Computed values

Pt2CuIn (I4/mmm), neutral In vacancy, 32-atom cell
functional: r2SCAN+SOC
density of states within about 0.4 eV of the Fermi level: 0.345 states/eV per atom

Ag1 Br3 Cl1 Rb2 (Amm2, #38)
functional: r2SCAN meta-GGA
density of states within about 0.4 eV of the Fermi level: 0.340 states/eV per atom

Ag7 Au2 In1 Sn2 (P3m1, #156), neutral N_i, periodic cell with 48 atoms
functional: r2SCAN meta-GGA
density of states within about 0.4 eV of the Fermi level: 0.278 states/eV per atom

Ag1 Cu4 Zn8 (C2/m, #12), neutral V_Zn (site 3 of 4), periodic cell with 26 atoms
functional: r2SCAN meta-GGA
density of states within about 0.4 eV of the Fermi level: 0.262 states/eV per atom

Cu3Au-type Ni3Sn, Y_Sn, 1-in-8 replacement
functional: HSE06 hybrid DFT
density of states within about 0.4 eV of the Fermi level: 0.461 states/eV per atom

Cr3Ge (Pm-3n), Pd substituting for Ge, 25% Pd
functional: LDA (VWN)
density of states within about 0.4 eV of the Fermi level: 0.850 states/eV per atom

manganese aluminum (Pm-3m, #221)
functional: HISS
density of states within about 0.4 eV of the Fermi level: 0.285 states/eV per atom
spin polarisation near the Fermi level: -53.35 %
largest spin moment on one atom: 3.920 μB
experiment: MnAl (τ, P4/mmm): ordered moment = 1.94 μB (for Mn)

β-diplatinum silicide, Cr_Si (site 1 of 2), Cr doping level: 11.1%
functional: BEEF-vdW
density of states within about 0.4 eV of the Fermi level: 0.397 states/eV per atom
spin polarisation near the Fermi level: 34.73 %
net spin moment of the cell: 2.823 μB
largest spin moment on one atom: 2.732 μB